First-principles data

formula  system  functional  remark  result
a shorted capacitor of wurtzite Al0.67Sc0.33N (0001) between Ti-ended TiN(111) electrodes  8 cation planes thick, ordered alloy with zigzag chains of the rarer cation, rock-salt TiN strained to fit the film, abrupt single-domain model, polarized from bottom to top, with one added H atom in the top electrode, one per 55 Å², neutral cell, planes counted from the interface that the polarization points away from  r2SCAN+rVV10  not checked against measurements; the electrode is strained by up to 5.6%  energy shift of the bands in cation layer 7 upon defect formation (E<sub>F</sub> set to zero) -0.04 eV; energy shift of the bands in cation layer 8 upon defect formation (E<sub>F</sub> set to zero) -0.03 eV
zero-bias MIM junction of FE HfO<sub>2</sub>(001) (Pca2_1) with Ir(110) on both sides  8 cation planes thick, fcc Ir strained to fit the film, abrupt single-domain model, polarization counted from cubic fluorite, polarized from bottom to top, with one O moved from the film's outermost layer into the electrode at the bottom interface, one per 79 Å², neutral cell, planes counted from the interface that the polarization points away from  r2SCAN+rVV10  not checked against measurements  energy shift of the bands in cation layer 7 upon defect formation (E<sub>F</sub> set to zero) -0.01 eV; energy shift of the bands in cation layer 8 upon defect formation (E<sub>F</sub> set to zero) 0.01 eV
zero-bias MIM junction of FE Hf<sub>0.5</sub>Zr<sub>0.5</sub>O<sub>2</sub>(001) (Pca2_1) with W(110) on both sides  8 cation planes thick, ordered alloy, bcc W strained to fit the film, abrupt single-domain model, polarization counted from cubic fluorite, polarized from bottom to top, with one O moved from the film's outermost layer into the electrode at the bottom interface, one per 79 Å², neutral cell, planes counted from the interface that the polarization points away from  r2SCAN+rVV10  not checked against measurements  energy shift of the bands in cation layer 7 upon defect formation (E<sub>F</sub> set to zero) 0.00 eV